Calculated properties

| Compound | Symmetry | System | Functional | Wavenumber of the lowest-lying optical phonon at the Brillouin zone centre (negative if imaginary) [cm^-1] |
|---|---|---|---|---|
| germanium tetrafluoride (GeF4) | I-43m | at 6 GPa | vdW-DF-cx | 135.7 |